1. trigonal In$_{4}$TeSe$_{3}$ [No. 156]: r2SCAN+rVV10 average electron effective mass 0.12 m_0
2. RbAgTe [P4/nmm]: r2SCAN+rVV10 average electron effective mass 0.18 m_0
3. Ar2Hg [P-3m1]: r2SCAN+D4 average electron effective mass 0.25 m_0
4. trigonal MgBe$_{2}$As$_{2}$ [No. 164]: DFT-r2SCAN average electron effective mass 0.31 m_0
5. PbZnO2 [P4mm]: DFT-r2SCAN average electron effective mass 0.53 m_0
6. Rb2Au3TlSb2 [R-3m]: r2SCAN+rVV10 average electron effective mass 0.19 m_0
7. LiMgAlO3 [C2/m]: DFT-r2SCAN average electron effective mass 0.46 m_0
8. tetragonal Ba$_{2}$HgTeO$_{6}$ [No. 87]: r2SCAN+rVV10 average electron effective mass 0.37 m_0